A zirconium dopant on an yttrium site in Ba₂YAlSe₅ in P-1 was studied in DD-RSH-CAM (remark: further charges may be stable), where its (+1/0) defect level above the top of the valence band equals 2.41 eV and its (+1/0) defect level below the bottom of the conduction band equals 0.63 eV.